First-principles data

| Formula | Symmetry | Theory | Remark | Energy of mixing ΔE_mix (reference states: SiO2 and GeO2, both in space group I-4) [meV atom⁻¹] |
|---|---|---|---|---|
| SiGeO4 | Cm | MACE-MPA-0+D3(BJ) (machine-learned potential) | doubtful | 10.56 |